Simulation summary

PBE predicts that AlTlPAs(010) (space group Pm, No. 6) (6.2 Å thick film) has an IP of 5.12 eV.

PW91 predicts that the (010) surface of α-ZrSi (space group Pnma) (3.8 Å film) has a density of states N(E) averaged over approximately EF ± 0.2 eV of 0.612 states/eV per atom.

PBEsol gives IrCoHfSi2(110) (space group Cmme, No. 67) (7.1 Å thick film) a net spin moment of 0.00 Bohr magnetons per atom.

r2SCAN predicts that a Ge dopant on an Al site (Ge_Al) (site 1 of 2) in ordered Ga0.2Al0.8P (space group Cm, No. 8) (sublattice concentration 1/12) has a substitutional energy of 2.44 eV.

PBE gives CuCaP(11-20) (space group P6_3/mmc, No. 194) (6.1 Å thick film) a mean nearest-neighbor separation of 2.473 Å, a height difference between the highest and lowest nuclei in the film of 4.254 Å and a closest atom–atom distance of 2.250 Å.

LDA predicts that Hg2STe (space group R3m) has a density of states N(E) averaged over approximately EF ± 0.2 eV of 0.092 states/eV per atom.

LDA predicts that ditantalum pentoxide(110) (space group Cmmm, No. 65) (11.0 Å thick film) has a mean nearest-neighbor separation of 1.899 Å, a height difference between the highest and lowest nuclei in the film of 9.516 Å and a closest atom–atom distance of 1.833 Å.

PBE gives AlNiReLu(110) (space group F-43m, No. 216) (6.7 Å thick film) a density of states N(E) averaged over approximately EF ± 0.2 eV of 0.984 states/eV per atom.